First-principles data

[r2SCAN+U] orthorhombic Mo₃Mg₄O₁₂ in Pnma: DOS effective mass m_d* of the conduction band = 8.9 m0, conduction-band effective DOS at 300 K = 6.7e+20 cm⁻³, energy separation to the next conduction band of the same spin = 0.00 eV, effective mass of a hole (m*_h) = 15 m0, hole DOS effective mass = 15 m0, N_v at 300 K = 1.5e+21 cm⁻³
[r2SCAN] rhombohedral ScLi₃Se₃ in R3̄: DOS effective mass m_d* of the conduction band = 6.9 m0, conduction-band effective DOS at 300 K = 4.5e+20 cm⁻³, ΔE to next CB = 0.01 eV, effective mass of a hole (m*_h) = 0.58 m0, hole DOS effective mass = 0.83 m0, N_v at 300 K = 1.9e+19 cm⁻³